Computed values

[rev-vdW-DF2] Al(Me-amd)(CH₃)/NiAl(100) (Al-terminated), Me-amd: N,N'-dimethylacetamidinate: shortest Al(adsorbate)–Al(surface) bond length = 2.52 angstrom, minimum adsorbate–surface N–Al distance = 1.99 angstrom, minimum adsorbate–surface C–Al distance = 2.04 angstrom, maximum Al-C bond length within the adsorbate = 2.52 angstrom, intra-adsorbate Al–N bond length = 1.98 angstrom, maximum C-N bond length within the adsorbate = 1.56 angstrom